SevenNet-0 (machine-learned potential) predicts that Y2NiP [Amm2] has a formation energy of -0.98 eV per atom.
DFT-LDA predicts that Pb2AlTaO6 [Fm-3m] has a mean electron effective mass of 0.26 electron masses.
PBEsol+D3(BJ) gives BaSrGe2O6 [Fm-3m] a volume of 11.5 Å³ per atom.
Experimentally, Ga2Se3 (phase not stated) has a formation enthalpy of -406 kJ/mol (298 K, emf cell). DFT (PBEsol) predicts that beta-digallium triselenide [Cc] has a formation energy of -0.55 eV per atom.
DFT-LDA gives CsAgOsO4 [I-4] a mean electron effective mass of 0.80 electron masses.
DFT (r2SCAN) gives Ta2GeB [P63/mmc] a volume of 14.7 Å³ per atom.
DFT (PBEsol) gives Hf2N2Te [Immm] a volume of 18.7 Å³ per atom.
DFT (PBEsol) predicts that PtAg3 [Pm-3m] (at a pressure of 2 GPa) (remark: without LO-TO splitting) has a highest zone-center phonon frequency of 195 cm⁻¹.
DFT (r2SCAN) predicts that IrInS [Pmn21] has a volume of 18.5 Å³ per atom.
MS-B86bl gives WRuCoIr [Pmmm] (remark: doubtful: it includes the strain energy of another functional's geometry) a formation energy of -0.15 eV per atom.
MS2 predicts that FeIr2Mg3 [P4/mmm] (remark: not the ground state; doubtful: it includes the strain energy of another functional's geometry) has a formation energy of -0.04 eV per atom.
vdW-DF2 predicts that MgHg3S2Te2 [R3m] (+2% (0001) biaxial strain) has a volume of 34.8 Å³ per atom.